1. H interstitial near the interface between HfO$_2$/SiO$_2$ and Si$_{0.75}$Ge$_{0.25}$(001) strained to Si, 0.5 Å into the Si0.75Ge0.25 from interface 4, the lower (001) face of Si0.75Ge0.25 against SiO2, bonded to 1 Si at charge +1, bonded to 1 Si at charge -1: HSE06 hybrid DFT (remark: one site in one model; a metastable level; this method missed its lab check) transition level above valence band of Si0.75Ge0.25 (+1/0) 0.65 eV, transition level below conduction band of Si0.75Ge0.25 (+1/0) 0.26 eV, transition level above valence band of amorphous HfO2 (+1/0) 4.16 eV, transition level below conduction band of amorphous HfO2 (+1/0) 1.40 eV, transition level above valence band of amorphous SiO2 (+1/0) 4.73 eV, transition level below conduction band of amorphous SiO2 (+1/0) 2.75 eV
2. near-interface Si vacancy in SiO$_2$/Si$_{0.75}$Ge$_{0.25}$(110) with the Si$_{0.75}$Ge$_{0.25}$ strained to match Si, 4.5 Å into the Si0.75Ge0.25 from interface 2, at a site bonded to 1 Ge + 3 Si: HISS (remark: one site in one model; a nearby site is lower; a lower state of another sort isn't counted; the same calculation in HSE06 missed its lab check) transition level above valence band of Si0.75Ge0.25 (-1/-2) 1.16 eV
3. missing silicon atom near the interface of pseudomorphic Si$_{0.75}$Ge$_{0.25}$ on Si(001), 2.0 Å into the Si from interface 1, at a site bonded to 4 Si: TASK (remark: one site in one model; one charge is only metastable; a nearby site is lower; a lower state of another sort isn't counted; the same calculation in HSE06 missed its lab check) transition level above valence band of Si0.75Ge0.25 (+2/+1) -0.34 eV, transition level above valence band of Si0.75Ge0.25 (+1/0) -0.29 eV